Computed values

compound; space group; method; remark; energy of mixing from Te and Se in the P3121 structure [meV/atom]
TeSe5; P1; PBE+D3; doubtful: it includes the strain energy of another functional's geometry; -2.979
Te5Se; C2; r2SCAN+D4; doubtful: it includes the strain energy of another functional's geometry; -1.931